BH2OC(CH3)(CHC(CH3)(O))* → BHOC(CH3)(CHC(CH3)(O))* + H* on Ru(10-15)
functional: rev-vdW-DF2
breaking B-H bond distance at the TS: 1.91 Å
magnitude of the TS imaginary frequency with the slab atoms held fixed: 405 cm-1
net Bader charge of the adsorbate at the transition state: -0.84 e
zero-point vibrational energy correction to the forward reaction barrier: -0.07 eV

rock-salt MgO, As replacing O, charge state -1, free-carrier scattering neglected, defect concentration 1 × 10²⁰ cm⁻³
functional: HSE06 (partly with r²SCAN force constants) + T-matrix and Boltzmann transport
remark: the same calculation in r2SCAN missed its lab check on dopants that give free carriers; the defect's scattering is probably a little low
mean phonon relaxation rate due to defect scattering at 2 THz: 0.97 ns⁻¹
mean phonon relaxation rate due to defect scattering at 3 THz: 6.5 ns⁻¹
mean phonon relaxation rate due to defect scattering at 4 THz: 50 ns⁻¹
mean phonon relaxation rate due to defect scattering at 6 THz: 360 ns⁻¹
mean phonon relaxation rate due to defect scattering at 8 THz: 190 ns⁻¹
mean phonon relaxation rate due to defect scattering at 12 THz: 280 ns⁻¹

gas-phase EI fragmentation HfH2Cl + e⁻ → [HfHCl]⁺ + H + 2e⁻
functional: B2GP-PLYP-D3(BJ)//ωB97X-D3(BJ)
remark: not checked against measurements
minimum energy thermochemically required for the reaction at 0 K: 10.25 eV

β-Si3N4, H–C defect pair (H(i)–C(Si)), net charge +1 e
functional: r2SCAN
remark: such values missed their lab check
initial-state N 1s BE shift vs. pristine bulk (one atom, 1.5 Å from defect center): 2.12 eV
initial-state N 1s BE shift vs. pristine bulk (one atom, 1.7 Å from defect center): 0.09 eV
initial-state N 1s BE shift vs. pristine bulk (one atom, 1.8 Å from defect center): 2.25 eV
initial-state N 1s BE shift vs. pristine bulk (one atom, 2.0 Å from defect center): 2.03 eV
initial-state Si 2p BE shift vs. pristine bulk (one atom, 2.5 Å from defect center): 1.06 eV
initial-state N 1s BE shift vs. pristine bulk (one atom, 2.8 Å from defect center): 0.78 eV